First-principles data

- Fe<sub>5</sub>Ti<sub>3</sub>O<sub>14</sub> (Cm): r2SCAN+U magnetic moment 0.00 μB/atom
- Sr<sub>2</sub>GaTaO<sub>6</sub> (I4/m): DFT-PBE magnetic moment 0.00 μB/atom
- CrTiO2(OH)3 (Cm): r2SCAN+rVV10 magnetic moment 0.00 μB/atom
- gamma-Mg<sub>2</sub>GeO<sub>4</sub>: DFT-PBE magnetic moment 0.00 μB/atom
- LaRh<sub>4</sub>Sn<sub>12</sub> (Im-3): DFT-r2SCAN magnetic moment 0.00 μB/atom
- K<sub>2</sub>Mo<sub>4</sub>O<sub>11</sub> (Cc): r2SCAN+U magnetic moment 0.24 μB/atom
- MgWPt<sub>8</sub> (P4/m): DFT-PBE magnetic moment 0.00 μB/atom
- Mn<sub>2</sub>CoNiSb<sub>2</sub> (P-4m2): DFT-PBE magnetic moment 1.17 μB/atom
- CaCu5-type LaCo<sub>5</sub>: DFT-PBE magnetic moment 1.16 μB/atom [measured: saturation moment per atom = 1.18 μB (CaCu5 type, 4.2 K)]
- La<sub>3</sub>HgN (Pm-3m): DFT-r2SCAN magnetic moment 0.00 μB/atom
- Cs2Na3ScTe4 (C222): r2SCAN+rVV10 magnetic moment 0.00 μB/atom
- Hg<sub>3</sub>Se<sub>2</sub>F<sub>2</sub> (I2<sub>1</sub>3): HSE06+D3 magnetic moment 0.00 μB/atom